DFT results

SevenNet-l3i5 (machine-learned potential) gives TaNiSi in Pnma a Voigt–Reuss–Hill shear modulus of 75.63 GPa, a VRH Young's modulus of 202.7 GPa, a polycrystalline Poisson's ratio ν (Hill average) of 0.340, a polycrystalline longitudinal elastic wave velocity v_l of 5.343 km s⁻¹, a polycrystalline shear wave velocity of 2.628 km s⁻¹ and an elastic-constant Debye temperature T_D of 368.7 K.
WC gives hexagonal Ga3Ba2Ge in P6/mmm an average volume per atom of 28 Å^3/atom.
DFT (r2SCAN) gives monoclinic Al3ScSe4Te2 in C2 a formation energy per atom of -0.9 eV/atom.
MACE-MPA-0 (machine-learned potential) gives a neutral Ga-on-P antisite (site 2 of 2) in InGa3P2Sb2 in R3m (32-atom cell, from the pure elements) a defect formation energy of 1.1 eV.
HISS predicts that tetragonal Mo6W in I4/mmm has a DOS near E_F (about ±0.2 eV) of 0.356 states/eV per atom.
r²SCAN+rVV10+SOC predicts that the (100) surface of orthorhombic GaCsH4 in Pnma (14.8 Å film) (remark: doubtful: it includes the strain energy of another functional's geometry) has a γ_surf of 0.2 J m-2.
DFT-PBEsol predicts that MoGeSi in P4/mmm has a DOS near E_F (about ±0.4 eV) of 0.190 states/eV per atom.
DFT (r2SCAN) predicts that a neutral strontium vacancy in tetragonal NiMoSrP2 in I-4m2 (25-atom cell) has a mean outward relaxation of the nearest neighbours around the defect of 0.010 angstrom and a largest displacement of a host atom of 0.190 angstrom.
PET-MAD-S 1.6 (machine-learned potential) gives the (11-20) surface of rhombohedral GaZn2Ag in R3m (7.3 Å film) a γ_surf of 0.8 J m-2.
DFT-PBEsol predicts that the (100) surface of Mg2HfO4 in C2/m (21.1 Å film) has a γ_surf of 0.8 J m-2.
r²SCAN+D3(BJ) predicts that triclinic ordered Cd0.5Hg0.5VO3 in P1 has an elastic-constant Debye temperature T_D of 226.3 K.
DFT-PBEsol gives tetragonal NiCaSi3 in I4mm (remark: without LO-TO splitting) an ω_max(Γ) of 390 cm-1.